{"formula": "free-standing (011) slab of polar orthorhombic (Pca21) ZrO2 with 8 cation layers", "case": "polar axis: c, cell area: 38 Å², positive face: N replaces O, negative face: H⁺ added, 1 of each per cell", "xc": "one-shot HSE06 on r2SCAN+rVV10 orbitals and geometries", "remark": "this method missed its lab check; sensitive to the arrangement of H; the k-mesh can miss a band edge", "ionization energy (IE) from the bulk VBM at the face with positive polarization charge [eV]": 7.04, "ionization energy from the bulk VBM at the negative polar surface [eV]": 6.83}
{"formula": "free-standing (001) slab of polar orthorhombic (Pca21) Hf0.5Zr0.5O2 with 6 cation layers", "case": "polarized along c, alternating planes of hafnium and zirconium, F⁻ attached to the positive face and fluorine substituted for oxygen on the negative face, 1 of each per 26 Å²", "xc": "HSE06 on r2SCAN+rVV10 geometries", "remark": "not checked against measurements; the k-mesh can miss a band edge", "ionization potential (IP) on the positive-polarization side [eV]": 7.21, "ionization energy of the negative polar surface [eV]": 8.10, "electron affinity (positive polarization face) [eV]": 2.28, "χ (P⁻ surface) [eV]": 3.17, "computed Eg (counting any surface states) [eV]": 4.93}
{"formula": "free-standing (001) slab of polar orthorhombic (Pca21) HfO2 with 8 cation layers", "case": "polar along c, both faces bare and identified by their as-cleaved polarity", "xc": "r2SCAN+rVV10", "remark": "not checked against measurements; the film left that phase as it relaxed, and what it became depends on the search; the k-mesh can miss a band edge", "ionization potential (IP) on the positive-polarization side [eV]": 7.42, "ionization energy of the negative polar surface [eV]": 7.42, "electron affinity (positive polarization face) [eV]": 3.19, "χ (P⁻ surface) [eV]": 3.19, "computed Eg (counting any surface states) [eV]": 4.23}